Relaxed structures from a DFT study of an adlayer of acac on Ir(100)

They can include metastable forms and reference structures, such as a clean host or a free molecule. Learned potentials proposed many of the starting structures, and made any amorphous part.

A slab (C25H35Ir80O10), relaxed in rev-vdW-DF2 with the first 48 atoms held:
150
Lattice="10.9144 0 0 0 10.9144 0 0 0 27.5" pbc="T T F"
Ir 0 0 6
Ir 2.729 0 6
Ir 5.457 0 6
Ir 8.186 0 6
Ir 0 2.729 6
Ir 2.729 2.729 6
Ir 5.457 2.729 6
Ir 8.186 2.729 6
Ir 0 5.457 6
Ir 2.729 5.457 6
Ir 5.457 5.457 6
Ir 8.186 5.457 6
Ir 0 8.186 6
Ir 2.729 8.186 6
Ir 5.457 8.186 6
Ir 8.186 8.186 6
Ir 1.364 1.364 7.929
Ir 4.093 1.364 7.929
Ir 6.822 1.364 7.929
Ir 9.55 1.364 7.929
Ir 1.364 4.093 7.929
Ir 4.093 4.093 7.929
Ir 6.822 4.093 7.929
Ir 9.55 4.093 7.929
Ir 1.364 6.822 7.929
Ir 4.093 6.822 7.929
Ir 6.822 6.822 7.929
Ir 9.55 6.822 7.929
Ir 1.364 9.55 7.929
Ir 4.093 9.55 7.929
Ir 6.822 9.55 7.929
Ir 9.55 9.55 7.929
Ir 0 0 9.859
Ir 2.729 0 9.859
Ir 5.457 0 9.859
Ir 8.186 0 9.859
Ir 0 2.729 9.859
Ir 2.729 2.729 9.859
Ir 5.457 2.729 9.859
Ir 8.186 2.729 9.859
Ir 0 5.457 9.859
Ir 2.729 5.457 9.859
Ir 5.457 5.457 9.859
Ir 8.186 5.457 9.859
Ir 0 8.186 9.859
Ir 2.729 8.186 9.859
Ir 5.457 8.186 9.859
Ir 8.186 8.186 9.859
Ir 1.319 1.344 11.832
Ir 4.087 1.343 11.808
Ir 6.818 1.387 11.791
Ir 1.367 4.078 11.824
Ir 4.076 4.082 11.786
Ir 6.82 4.122 11.81
Ir 9.515 4.109 11.812
Ir 4.108 6.848 11.831
Ir 6.819 6.825 11.801
Ir 9.598 6.806 11.797
Ir 1.357 9.527 11.844
Ir 4.097 9.542 11.808
Ir 6.822 9.553 11.776
Ir 9.583 9.555 11.8
Ir 9.523 1.382 11.869
Ir 1.422 6.816 11.853
Ir 5.411 0.017 13.65
Ir 5.409 2.751 13.622
Ir 8.229 8.189 13.567
Ir 8.195 10.893 13.634
Ir 2.724 2.679 13.661
Ir 8.11 2.734 13.698
Ir 10.87 2.771 13.746
Ir 0.021 5.432 13.653
Ir 2.786 5.436 13.678
Ir 5.472 5.461 13.691
Ir 8.193 5.498 13.695
Ir 0.005 8.134 13.686
Ir 2.78 8.211 13.739
Ir 2.741 10.9 13.668
Ir 5.559 8.229 13.755
Ir 10.866 10.83 13.823
H 0.557 1.35 14.549
O 6.805 10.487 15.166
C 6.532 9.101 15.517
C 5.246 3.347 15.624
C 4.8 4.862 15.627
O 3.424 5.019 15.562
C 7.882 8.376 15.592
C 2.709 0.03 15.695
O 2.477 2.387 15.674
H 1.434 4.832 15.744
C 0.401 5.269 15.718
O 7.647 3.029 15.785
O 10.502 3.069 15.792
O 8.143 5.976 15.799
O 2.829 8.573 15.78
H 9.023 1.165 15.853
O 10.856 10.33 15.886
O 0.139 7.64 15.964
H 4.44 2.804 16.133
H 8.608 9.062 16.072
C 2.491 1.271 16.337
C 6.503 3.024 16.316
C 8.009 7.103 16.339
C 10.583 4.18 16.374
C 0.529 6.561 16.438
C 2.772 9.708 16.392
H 5.013 10.04 16.646
H 5.066 6.673 16.735
C 5.763 9.26 16.811
C 9.065 0.734 16.856
C 5.256 5.603 16.866
C 10.096 10.585 16.911
H 8.083 0.341 17.145
H 6.312 5.427 17.085
H 5.261 8.351 17.152
H 2.365 6.721 17.378
H 9.305 1.512 17.591
H 6.446 9.618 17.603
H 6.025 1.529 17.731
C 6.397 2.571 17.747
H 8.943 3.927 17.675
H 4.654 5.247 17.724
C 1.327 6.543 17.712
C 2.19 1.518 17.798
C 9.996 4.229 17.754
C 8.108 7.174 17.832
H 1.924 2.578 17.906
C 2.871 9.579 17.896
H 0.121 9.065 18.044
H 9.062 7.671 18.081
C 10.296 9.859 18.09
H 1.356 0.897 18.156
H 10.062 5.215 18.218
H 1.311 5.568 18.212
H 3.166 8.556 18.15
H 7.361 2.559 18.267
H 5.659 3.17 18.299
H 8.063 6.181 18.291
H 7.324 7.819 18.252
H 3.62 10.262 18.314
H 3.063 1.321 18.439
H 10.504 3.49 18.395
H 1.037 7.341 18.405
H 1.91 9.801 18.377
C 9.581 10.051 19.322
O 8.667 10.876 19.52
H 10.862 8.516 20.276
C 9.973 9.131 20.48
H 9.127 8.466 20.714
H 10.155 9.743 21.375

A slab (C25H35Ir80O10), relaxed in rev-vdW-DF2 with the first 48 atoms held:
150
Lattice="10.9144 0 0 0 10.9144 0 0 0 27.5" pbc="T T F"
Ir 0 0 6
Ir 2.729 0 6
Ir 5.457 0 6
Ir 8.186 0 6
Ir 0 2.729 6
Ir 2.729 2.729 6
Ir 5.457 2.729 6
Ir 8.186 2.729 6
Ir 0 5.457 6
Ir 2.729 5.457 6
Ir 5.457 5.457 6
Ir 8.186 5.457 6
Ir 0 8.186 6
Ir 2.729 8.186 6
Ir 5.457 8.186 6
Ir 8.186 8.186 6
Ir 1.364 1.364 7.929
Ir 4.093 1.364 7.929
Ir 6.822 1.364 7.929
Ir 9.55 1.364 7.929
Ir 1.364 4.093 7.929
Ir 4.093 4.093 7.929
Ir 6.822 4.093 7.929
Ir 9.55 4.093 7.929
Ir 1.364 6.822 7.929
Ir 4.093 6.822 7.929
Ir 6.822 6.822 7.929
Ir 9.55 6.822 7.929
Ir 1.364 9.55 7.929
Ir 4.093 9.55 7.929
Ir 6.822 9.55 7.929
Ir 9.55 9.55 7.929
Ir 0 0 9.859
Ir 2.729 0 9.859
Ir 5.457 0 9.859
Ir 8.186 0 9.859
Ir 0 2.729 9.859
Ir 2.729 2.729 9.859
Ir 5.457 2.729 9.859
Ir 8.186 2.729 9.859
Ir 0 5.457 9.859
Ir 2.729 5.457 9.859
Ir 5.457 5.457 9.859
Ir 8.186 5.457 9.859
Ir 0 8.186 9.859
Ir 2.729 8.186 9.859
Ir 5.457 8.186 9.859
Ir 8.186 8.186 9.859
Ir 1.334 1.349 11.844
Ir 4.082 1.348 11.797
Ir 6.845 1.339 11.805
Ir 1.354 4.07 11.807
Ir 4.089 4.088 11.763
Ir 6.85 4.106 11.777
Ir 9.537 4.106 11.813
Ir 1.396 6.805 11.835
Ir 4.073 6.821 11.805
Ir 6.816 6.843 11.785
Ir 9.559 6.822 11.807
Ir 1.354 9.545 11.843
Ir 9.564 9.541 11.848
Ir 4.1 9.557 11.825
Ir 6.792 9.556 11.842
Ir 9.563 1.343 11.868
Ir 5.47 5.447 13.544
Ir 8.16 2.724 13.613
Ir 5.468 2.78 13.597
Ir 10.893 5.463 13.649
Ir 2.723 0.024 13.674
Ir 5.445 0.048 13.711
Ir 8.175 0.005 13.731
Ir 0.007 2.749 13.718
Ir 2.772 2.717 13.672
Ir 2.808 5.443 13.697
Ir 8.164 5.424 13.698
Ir 0.03 8.157 13.713
Ir 2.746 8.206 13.697
Ir 5.456 8.212 13.701
Ir 8.14 8.173 13.656
Ir 10.889 0.016 13.767
H 1.053 5.346 15.169
H 9.085 8.111 15.293
C 4.958 3.013 15.6
C 3.417 3.345 15.61
O 3.214 4.715 15.573
O 10.61 3.147 15.723
O 7.862 5.73 15.749
O 5.213 7.452 15.727
O 2.856 10.775 15.735
O 5.427 0.63 15.821
C 0.002 5.474 15.777
O 0.145 7.82 15.821
C 8.026 8.097 15.812
C 3.037 8.378 15.795
O 7.945 10.46 15.774
O 0.18 10.571 15.791
H 5.468 3.881 16.056
H 2.046 8.1 16.202
C 5.395 1.794 16.305
C 10.464 4.252 16.346
C 4.084 7.458 16.288
H 9.272 1.425 16.361
C 7.755 6.816 16.413
C 7.813 9.381 16.431
C 3.197 9.752 16.356
C 0.056 6.718 16.47
C 2.694 2.766 16.817
H 1.62 2.961 16.762
H 2.834 1.682 16.878
C 10.707 10.871 16.993
C 9.739 1.047 17.273
H 8.833 3.53 17.498
H 4.603 5.764 17.501
H 2.866 6.144 17.459
C 3.872 6.579 17.485
C 9.712 4.17 17.647
C 5.895 1.968 17.717
H 6.989 2.109 17.672
H 3.09 3.24 17.736
H 4.807 9.853 17.716
H 10.311 1.835 17.772
C 7.324 6.594 17.842
H 1.096 9.418 17.791
C 3.71 9.942 17.753
C 7.492 9.573 17.889
H 9.01 0.729 18.024
H 9.378 5.147 17.988
H 7.176 5.519 17.995
C 0.215 6.841 17.964
H 3.446 0.024 18.125
H 6.379 7.103 18.051
C 0.369 10.177 18.06
H 7.295 10.629 18.075
H 5.456 2.856 18.191
H 1.088 7.474 18.165
H 6.622 8.986 18.202
H 5.696 1.081 18.33
H 10.328 3.714 18.439
H 3.965 7.171 18.413
H 10.276 7.368 18.42
H 3.323 9.185 18.446
H 0.371 5.879 18.459
H 8.346 9.268 18.516
H 8.062 6.969 18.567
C 0.092 10.371 19.456
O 10.177 0.253 19.941
H 1.59 8.811 19.961
C 0.889 9.511 20.439
H 0.19 8.942 21.07
H 1.454 10.175 21.11

A slab (C25H35Ir80O10), relaxed in rev-vdW-DF2 with the first 48 atoms held:
150
Lattice="10.9144 0 0 0 10.9144 0 0 0 27.5" pbc="T T F"
Ir 0 0 6
Ir 2.729 0 6
Ir 5.457 0 6
Ir 8.186 0 6
Ir 0 2.729 6
Ir 2.729 2.729 6
Ir 5.457 2.729 6
Ir 8.186 2.729 6
Ir 0 5.457 6
Ir 2.729 5.457 6
Ir 5.457 5.457 6
Ir 8.186 5.457 6
Ir 0 8.186 6
Ir 2.729 8.186 6
Ir 5.457 8.186 6
Ir 8.186 8.186 6
Ir 1.364 1.364 7.929
Ir 4.093 1.364 7.929
Ir 6.822 1.364 7.929
Ir 9.55 1.364 7.929
Ir 1.364 4.093 7.929
Ir 4.093 4.093 7.929
Ir 6.822 4.093 7.929
Ir 9.55 4.093 7.929
Ir 1.364 6.822 7.929
Ir 4.093 6.822 7.929
Ir 6.822 6.822 7.929
Ir 9.55 6.822 7.929
Ir 1.364 9.55 7.929
Ir 4.093 9.55 7.929
Ir 6.822 9.55 7.929
Ir 9.55 9.55 7.929
Ir 0 0 9.859
Ir 2.729 0 9.859
Ir 5.457 0 9.859
Ir 8.186 0 9.859
Ir 0 2.729 9.859
Ir 2.729 2.729 9.859
Ir 5.457 2.729 9.859
Ir 8.186 2.729 9.859
Ir 0 5.457 9.859
Ir 2.729 5.457 9.859
Ir 5.457 5.457 9.859
Ir 8.186 5.457 9.859
Ir 0 8.186 9.859
Ir 2.729 8.186 9.859
Ir 5.457 8.186 9.859
Ir 8.186 8.186 9.859
Ir 4.099 1.339 11.843
Ir 1.376 1.389 11.842
Ir 6.816 1.377 11.84
Ir 9.553 1.355 11.829
Ir 1.343 4.075 11.837
Ir 4.094 4.084 11.793
Ir 6.827 4.075 11.837
Ir 9.545 4.108 11.834
Ir 1.317 6.82 11.811
Ir 4.097 6.826 11.774
Ir 6.821 6.837 11.807
Ir 9.54 6.814 11.808
Ir 6.811 9.548 11.805
Ir 1.362 9.556 11.809
Ir 4.091 9.569 11.814
Ir 9.545 9.558 11.809
Ir 2.751 5.484 13.595
Ir 5.432 5.459 13.601
Ir 2.741 8.153 13.573
Ir 8.154 8.196 13.611
Ir 0.063 2.708 13.717
Ir 5.486 2.742 13.702
Ir 8.118 2.738 13.689
Ir 2.691 2.773 13.696
Ir 0.023 5.442 13.696
Ir 8.16 5.512 13.7
Ir 5.464 8.144 13.679
Ir 0.091 8.196 13.736
Ir 0.022 10.909 13.675
Ir 2.761 10.868 13.706
Ir 5.483 10.885 13.729
Ir 8.205 10.898 13.668
O 9.477 2.659 15.311
O 3.952 2.666 15.382
O 9.97 8.282 15.599
O 4.868 8.311 15.697
C 0.247 8.876 15.734
C 0.237 10.417 15.733
O 8.094 10.865 15.736
O 2.557 0.126 15.789
O 10.752 5.503 15.765
C 8.362 5.696 15.823
C 5.7 10.558 15.825
H 8.141 4.616 15.895
H 1.91 4.02 16.13
H 5.852 4.84 16.222
H 5.149 0.501 16.265
H 7.247 2.61 16.297
H 2.277 8.512 16.328
H 10.247 10.748 16.267
C 1.455 0.013 16.395
H 3.183 5.205 16.376
C 9.711 5.826 16.401
H 1.238 7.082 16.419
C 5.027 9.337 16.39
C 7.084 10.638 16.435
C 7.286 6.449 16.542
C 9.353 2.688 16.639
C 3.805 3.187 16.617
C 1.27 8.162 16.592
H 0.51 2.784 16.848
C 2.776 4.25 16.768
C 6.032 5.693 16.892
H 5.165 6.363 16.892
O 7.444 7.605 16.937
C 7.944 2.713 17.145
H 5.326 1.915 17.24
C 10.487 2.745 17.407
C 4.624 2.671 17.587
H 7.718 3.654 17.665
H 1.079 8.366 17.663
H 2.438 4.374 17.802
C 4.547 9.269 17.81
C 1.471 0.281 17.868
H 7.75 1.93 17.881
H 6.163 5.301 17.918
C 9.879 6.136 17.86
H 3.586 8.742 17.852
C 7.333 10.481 17.904
H 9.694 7.209 18.016
H 1.884 1.277 18.091
H 8.37 10.767 18.12
H 10.888 5.867 18.196
H 7.221 9.417 18.16
H 0.47 0.202 18.305
H 4.464 10.259 18.275
H 5.262 8.66 18.387
H 2.133 10.463 18.355
H 6.637 0.164 18.515
H 9.132 5.595 18.46
C 10.634 2.872 18.84
C 4.807 2.942 19.002
H 4.083 4.982 19.22
O 0.858 3.054 19.314
O 5.643 2.253 19.618
H 8.707 3.545 19.637
H 8.941 1.803 19.707
C 4.04 4.014 19.742
C 9.466 2.766 19.803
H 2.979 3.732 19.826
H 4.468 4.115 20.746
H 9.857 2.861 20.822

A slab (C25H35Ir80O10), relaxed in rev-vdW-DF2 with the first 48 atoms held:
150
Lattice="10.9144 0 0 0 10.9144 0 0 0 27.5" pbc="T T F"
Ir 0 0 6
Ir 2.729 0 6
Ir 5.457 0 6
Ir 8.186 0 6
Ir 0 2.729 6
Ir 2.729 2.729 6
Ir 5.457 2.729 6
Ir 8.186 2.729 6
Ir 0 5.457 6
Ir 2.729 5.457 6
Ir 5.457 5.457 6
Ir 8.186 5.457 6
Ir 0 8.186 6
Ir 2.729 8.186 6
Ir 5.457 8.186 6
Ir 8.186 8.186 6
Ir 1.364 1.364 7.929
Ir 4.093 1.364 7.929
Ir 6.822 1.364 7.929
Ir 9.55 1.364 7.929
Ir 1.364 4.093 7.929
Ir 4.093 4.093 7.929
Ir 6.822 4.093 7.929
Ir 9.55 4.093 7.929
Ir 1.364 6.822 7.929
Ir 4.093 6.822 7.929
Ir 6.822 6.822 7.929
Ir 9.55 6.822 7.929
Ir 1.364 9.55 7.929
Ir 4.093 9.55 7.929
Ir 6.822 9.55 7.929
Ir 9.55 9.55 7.929
Ir 0 0 9.859
Ir 2.729 0 9.859
Ir 5.457 0 9.859
Ir 8.186 0 9.859
Ir 0 2.729 9.859
Ir 2.729 2.729 9.859
Ir 5.457 2.729 9.859
Ir 8.186 2.729 9.859
Ir 0 5.457 9.859
Ir 2.729 5.457 9.859
Ir 5.457 5.457 9.859
Ir 8.186 5.457 9.859
Ir 0 8.186 9.859
Ir 2.729 8.186 9.859
Ir 5.457 8.186 9.859
Ir 8.186 8.186 9.859
Ir 9.559 1.336 11.817
Ir 1.382 1.366 11.83
Ir 4.09 1.362 11.843
Ir 6.805 1.375 11.823
Ir 1.37 4.087 11.811
Ir 4.101 4.1 11.821
Ir 6.794 4.106 11.843
Ir 9.554 4.091 11.793
Ir 1.345 6.811 11.777
Ir 4.121 6.832 11.813
Ir 6.813 6.816 11.839
Ir 9.538 6.813 11.821
Ir 6.83 9.547 11.824
Ir 9.523 9.55 11.839
Ir 1.356 9.577 11.799
Ir 4.09 9.576 11.815
Ir 8.22 2.741 13.602
Ir 10.893 2.712 13.612
Ir 2.694 5.459 13.595
Ir 0.017 8.182 13.594
Ir 2.702 8.182 13.572
Ir 5.475 0.009 13.696
Ir 5.552 2.72 13.703
Ir 2.626 2.766 13.695
Ir 8.198 5.429 13.688
Ir 0.016 5.476 13.689
Ir 5.436 5.478 13.738
Ir 5.43 8.206 13.678
Ir 8.224 8.173 13.709
Ir 0.008 10.888 13.749
Ir 2.746 10.878 13.708
Ir 8.208 10.91 13.686
O 4.067 2.75 15.272
O 8.008 0.364 15.72
H 2.726 5.543 15.685
H 3.163 7.293 15.736
O 5.248 8.438 15.738
O 2.597 0.171 15.81
O 10.739 5.157 15.84
C 8.355 5.474 15.79
O 5.396 5.571 15.804
O 8.053 7.889 15.787
C 5.632 10.814 15.797
C 0.178 10.869 15.88
H 4.963 0.663 16.241
H 10.421 0.752 16.243
C 9.596 4.774 16.224
H 7.479 4.929 16.191
H 0.132 7.523 16.229
H 1.551 8.581 16.157
C 3.167 6.356 16.332
C 6.981 0.213 16.412
H 9.19 2.74 16.437
H 1.94 3.105 16.415
C 8.237 6.833 16.424
C 5.174 9.509 16.378
C 1.526 0.187 16.463
C 4.066 2.945 16.591
H 6.155 2.884 16.601
C 10.605 9.606 16.628
C 4.553 6.004 16.708
C 0.605 8.406 16.688
C 9.501 3.574 17.103
C 2.72 3.241 17.181
H 2.52 6.489 17.209
C 5.272 2.932 17.252
O 9.586 9.629 17.3
H 10.484 3.329 17.528
H 2.681 4.281 17.533
H 0.805 8.152 17.744
H 3.71 8.807 17.785
C 4.624 9.42 17.768
C 7.152 0.363 17.891
H 8.72 3.668 17.874
C 8.337 6.916 17.918
C 1.623 0.301 17.961
C 4.984 6.071 18.029
H 7.885 1.151 18.106
H 2.504 2.618 18.051
H 6 5.734 18.22
H 9.382 7.162 18.17
H 4.427 10.408 18.194
H 2.618 0.632 18.272
H 7.718 7.734 18.306
H 7.575 10.335 18.276
H 6.215 0.592 18.402
H 0.848 0.977 18.353
H 8.074 5.965 18.397
H 5.348 8.89 18.409
H 1.438 10.228 18.414
C 5.566 3.149 18.648
O 6.739 3.391 19.002
C 4.222 6.491 19.174
O 3.048 6.926 19.168
H 3.749 3.821 19.647
H 3.972 2.061 19.659
C 4.503 3.024 19.726
H 5.814 5.75 20.5
C 4.963 6.445 20.505
H 4.994 3.095 20.703
H 5.344 7.456 20.732
H 4.26 6.18 21.306

A slab (C30H42Ir80O12), relaxed in rev-vdW-DF2 with the first 48 atoms held:
164
Lattice="10.9144 0 0 0 10.9144 0 0 0 27.5" pbc="T T F"
Ir 0 0 6
Ir 2.729 0 6
Ir 5.457 0 6
Ir 8.186 0 6
Ir 0 2.729 6
Ir 2.729 2.729 6
Ir 5.457 2.729 6
Ir 8.186 2.729 6
Ir 0 5.457 6
Ir 2.729 5.457 6
Ir 5.457 5.457 6
Ir 8.186 5.457 6
Ir 0 8.186 6
Ir 2.729 8.186 6
Ir 5.457 8.186 6
Ir 8.186 8.186 6
Ir 1.364 1.364 7.929
Ir 4.093 1.364 7.929
Ir 6.822 1.364 7.929
Ir 9.55 1.364 7.929
Ir 1.364 4.093 7.929
Ir 4.093 4.093 7.929
Ir 6.822 4.093 7.929
Ir 9.55 4.093 7.929
Ir 1.364 6.822 7.929
Ir 4.093 6.822 7.929
Ir 6.822 6.822 7.929
Ir 9.55 6.822 7.929
Ir 1.364 9.55 7.929
Ir 4.093 9.55 7.929
Ir 6.822 9.55 7.929
Ir 9.55 9.55 7.929
Ir 0 0 9.859
Ir 2.729 0 9.859
Ir 5.457 0 9.859
Ir 8.186 0 9.859
Ir 0 2.729 9.859
Ir 2.729 2.729 9.859
Ir 5.457 2.729 9.859
Ir 8.186 2.729 9.859
Ir 0 5.457 9.859
Ir 2.729 5.457 9.859
Ir 5.457 5.457 9.859
Ir 8.186 5.457 9.859
Ir 0 8.186 9.859
Ir 2.729 8.186 9.859
Ir 5.457 8.186 9.859
Ir 8.186 8.186 9.859
Ir 9.561 1.342 11.833
Ir 1.386 1.376 11.837
Ir 4.095 1.354 11.836
Ir 6.846 1.383 11.832
Ir 1.387 4.074 11.815
Ir 4.117 4.094 11.815
Ir 9.558 4.087 11.812
Ir 1.348 6.8 11.772
Ir 4.114 6.82 11.803
Ir 6.796 6.816 11.833
Ir 9.531 6.823 11.806
Ir 6.808 9.546 11.816
Ir 1.358 9.575 11.789
Ir 4.084 9.577 11.808
Ir 9.518 9.554 11.822
Ir 6.843 4.106 11.861
Ir 0.035 2.704 13.624
Ir 5.489 2.709 13.632
Ir 2.705 5.471 13.607
Ir 0.01 8.181 13.581
Ir 2.697 8.181 13.555
Ir 5.461 0.001 13.711
Ir 2.709 2.753 13.721
Ir 8.174 2.759 13.715
Ir 5.47 5.448 13.746
Ir 0.018 5.464 13.66
Ir 8.221 5.489 13.722
Ir 5.418 8.189 13.673
Ir 8.227 8.189 13.677
Ir 0.002 10.874 13.727
Ir 2.735 10.868 13.717
Ir 8.194 10.909 13.683
O 9.011 2.75 15.601
O 3.571 2.759 15.609
H 2.801 5.161 15.573
H 3.211 6.965 15.631
O 7.992 0.048 15.744
O 10.834 5.322 15.715
O 7.709 8.057 15.69
O 4.97 8.373 15.724
O 2.52 0.122 15.828
O 5.471 5.419 15.839
C 8.479 5.789 15.811
C 0.127 10.682 15.842
C 5.586 10.688 15.811
H 0.695 7.345 16.096
H 1.887 8.641 16.065
H 6.539 2.294 16.181
H 7.871 4.974 16.243
C 3.169 6.027 16.213
H 10.259 0.422 16.258
H 5.011 0.613 16.251
H 1.067 2.664 16.259
C 9.84 5.585 16.428
C 7.872 7.036 16.389
C 4.968 9.442 16.375
C 6.966 10.798 16.433
C 1.436 0.088 16.466
C 10.753 9.291 16.455
C 0.97 8.295 16.562
C 4.511 5.663 16.702
C 8.507 2.713 16.823
C 3.099 2.759 16.845
H 6.677 3.898 16.791
H 1.549 4.226 16.865
C 7.039 2.874 16.977
C 1.683 3.153 17.039
H 2.451 6.148 17.032
O 9.705 9.066 17.05
H 4.932 2.031 17.468
H 10.407 2.266 17.505
H 1.169 8.083 17.627
H 3.412 8.858 17.719
C 4.372 9.393 17.749
C 3.969 2.367 17.836
C 9.399 2.481 17.844
C 7.448 7.126 17.816
H 6.379 7.382 17.845
C 10.114 5.726 17.895
C 7.144 10.752 17.917
C 1.47 0.17 17.962
H 6.697 2.569 17.968
H 1.312 2.914 18.037
H 0.217 5.389 18.127
C 4.759 5.561 18.064
H 8.148 0.189 18.177
H 10.038 6.793 18.163
H 7.059 9.709 18.25
H 4.253 10.388 18.188
H 2.407 0.609 18.31
H 8.031 7.917 18.308
H 0.609 0.72 18.37
H 5.721 5.151 18.368
H 7.576 6.186 18.357
H 5.014 8.794 18.416
H 1.397 10.066 18.378
H 6.369 0.411 18.451
H 9.396 5.164 18.503
O 2.742 6.463 19.011
C 3.882 5.968 19.138
C 3.899 2.317 19.278
C 9.279 2.475 19.286
H 7.639 3.898 19.563
H 2.408 3.851 19.722
O 4.856 1.785 19.884
O 10.25 2.067 19.953
H 1.865 2.198 20.033
H 7.241 2.241 20.028
C 8.055 2.985 20.019
C 2.74 2.867 20.08
C 4.468 5.816 20.533
H 5.019 4.871 20.648
H 5.181 6.638 20.719
H 3.05 2.938 21.129
H 8.338 3.189 21.059
H 3.669 5.881 21.281

A slab (C30H42Ir80O12), relaxed in rev-vdW-DF2 with the first 48 atoms held:
164
Lattice="10.9144 0 0 0 10.9144 0 0 0 27.5" pbc="T T F"
Ir 0 0 6
Ir 2.729 0 6
Ir 5.457 0 6
Ir 8.186 0 6
Ir 0 2.729 6
Ir 2.729 2.729 6
Ir 5.457 2.729 6
Ir 8.186 2.729 6
Ir 0 5.457 6
Ir 2.729 5.457 6
Ir 5.457 5.457 6
Ir 8.186 5.457 6
Ir 0 8.186 6
Ir 2.729 8.186 6
Ir 5.457 8.186 6
Ir 8.186 8.186 6
Ir 1.364 1.364 7.929
Ir 4.093 1.364 7.929
Ir 6.822 1.364 7.929
Ir 9.55 1.364 7.929
Ir 1.364 4.093 7.929
Ir 4.093 4.093 7.929
Ir 6.822 4.093 7.929
Ir 9.55 4.093 7.929
Ir 1.364 6.822 7.929
Ir 4.093 6.822 7.929
Ir 6.822 6.822 7.929
Ir 9.55 6.822 7.929
Ir 1.364 9.55 7.929
Ir 4.093 9.55 7.929
Ir 6.822 9.55 7.929
Ir 9.55 9.55 7.929
Ir 0 0 9.859
Ir 2.729 0 9.859
Ir 5.457 0 9.859
Ir 8.186 0 9.859
Ir 0 2.729 9.859
Ir 2.729 2.729 9.859
Ir 5.457 2.729 9.859
Ir 8.186 2.729 9.859
Ir 0 5.457 9.859
Ir 2.729 5.457 9.859
Ir 5.457 5.457 9.859
Ir 8.186 5.457 9.859
Ir 0 8.186 9.859
Ir 2.729 8.186 9.859
Ir 5.457 8.186 9.859
Ir 8.186 8.186 9.859
Ir 9.561 1.342 11.833
Ir 1.386 1.376 11.837
Ir 4.095 1.354 11.836
Ir 6.846 1.383 11.832
Ir 1.387 4.074 11.815
Ir 4.117 4.094 11.815
Ir 9.558 4.087 11.812
Ir 1.348 6.8 11.772
Ir 4.114 6.821 11.803
Ir 6.796 6.816 11.833
Ir 9.531 6.823 11.806
Ir 6.808 9.546 11.815
Ir 1.358 9.575 11.789
Ir 4.084 9.577 11.808
Ir 9.518 9.554 11.822
Ir 6.843 4.106 11.862
Ir 0.035 2.705 13.624
Ir 5.489 2.709 13.632
Ir 2.705 5.471 13.607
Ir 0.01 8.182 13.581
Ir 2.697 8.182 13.555
Ir 5.462 0.001 13.71
Ir 2.709 2.753 13.721
Ir 8.174 2.759 13.715
Ir 5.471 5.448 13.747
Ir 0.018 5.464 13.66
Ir 8.221 5.489 13.721
Ir 5.418 8.189 13.673
Ir 8.227 8.189 13.677
Ir 0.002 10.874 13.727
Ir 2.736 10.868 13.717
Ir 8.194 10.909 13.683
O 3.574 2.76 15.608
O 9.014 2.75 15.6
H 2.798 5.161 15.57
H 3.212 6.966 15.62
O 7.993 0.05 15.743
O 10.835 5.321 15.716
O 7.71 8.058 15.69
O 4.971 8.374 15.724
O 2.521 0.123 15.828
O 5.468 5.418 15.841
C 8.479 5.79 15.81
C 0.128 10.685 15.843
C 5.588 10.689 15.81
H 0.692 7.349 16.094
H 1.886 8.643 16.066
H 5.013 0.615 16.249
H 6.543 2.304 16.18
H 7.871 4.975 16.242
C 3.166 6.031 16.205
H 10.26 0.427 16.258
H 1.074 2.681 16.26
C 9.84 5.586 16.428
C 7.871 7.036 16.388
C 4.969 9.443 16.375
C 6.967 10.8 16.433
C 1.437 0.09 16.466
C 10.752 9.295 16.456
C 0.968 8.298 16.562
C 4.506 5.666 16.7
C 8.512 2.715 16.824
C 3.107 2.761 16.845
H 6.683 3.902 16.809
H 1.562 4.234 16.886
C 7.045 2.876 16.982
C 1.692 3.159 17.045
H 2.445 6.157 17.02
O 9.705 9.07 17.051
H 4.939 2.026 17.462
H 10.415 2.27 17.501
H 1.167 8.084 17.627
H 3.416 8.857 17.721
C 4.373 9.396 17.749
C 3.979 2.366 17.834
C 9.408 2.484 17.843
C 7.445 7.126 17.815
H 6.377 7.384 17.843
C 10.114 5.729 17.894
C 7.146 10.754 17.916
C 1.472 0.173 17.962
H 6.705 2.561 17.971
H 1.321 2.909 18.041
H 0.216 5.393 18.128
C 4.748 5.57 18.064
H 8.149 0.194 18.176
H 10.038 6.797 18.161
H 7.067 9.71 18.248
H 4.251 10.392 18.185
H 2.408 0.613 18.309
H 8.03 7.914 18.309
H 0.61 0.722 18.371
H 5.709 5.162 18.374
H 7.571 6.184 18.355
H 5.019 8.804 18.418
H 1.401 10.068 18.377
H 6.369 0.409 18.451
H 9.394 5.17 18.503
O 2.728 6.48 18.997
C 3.869 5.987 19.131
C 3.914 2.318 19.276
C 9.292 2.48 19.285
H 7.646 3.898 19.562
H 2.425 3.855 19.719
O 4.87 1.781 19.879
O 10.265 2.077 19.95
H 1.884 2.204 20.042
H 7.257 2.24 20.032
C 8.067 2.988 20.019
C 2.76 2.873 20.081
C 4.451 5.854 20.53
H 5.023 4.922 20.652
H 5.143 6.693 20.715
H 3.075 2.95 21.128
H 8.351 3.196 21.058
H 3.648 5.904 21.274
